Computed values

transition-state theory on r2SCAN+rVV10 predicts that the etch step (*Si)(*SiH)SiF2 + HCl(g) → (*SiH)SiClF2 + *SiH (HCl breaking the Si-Si back bond; once the site has reacted with 1 HF) on Si(110), with one H on each top Si atom (1.25 nm² cell) (remark: this method missed its lab check on barriers) has a decadic logarithm of the barrier-crossing frequency per vacant site in s⁻¹ from the gas at 1 Torr and 25 °C of -23.9, a decadic logarithm of the barrier-crossing frequency per vacant site in s⁻¹ from the gas at 1 Torr and 250 °C of -12.4, a decadic logarithm of the barrier-crossing frequency per vacant site in s⁻¹ from the gas at 1 Torr and 600 °C of -6.2, a log10 of the rate constant in s⁻¹ for passage from the adsorbed state through the TS at 25 °C of -18.2 and a log10 of the rate constant in s⁻¹ for passage from the adsorbed state through the TS at 250 °C of -5.4.
transition-state theory on RPBE//r2SCAN+rVV10 predicts that the reaction O-H* + MoCl5 → O-MoCl4* + HCl (first ligand exchange) on α-cristobalite SiO2(101) with 4.9 single silanols per nm² (1.63 nm² cell) (remark: r2SCAN+rVV10 missed its lab check on barriers) has a log10 of the number of barrier crossings per second per free site from the gas at 1 Torr, 100 °C of -15.6, a log10 of the number of barrier crossings per second per free site from the gas at 1 Torr, 200 °C of -12.5, a log10 of the number of barrier crossings per second per free site from the gas at 1 Torr, 300 °C of -10.5 and a log10 of the number of barrier crossings per second per free site from the gas at 1 Torr, 400 °C of -9.1.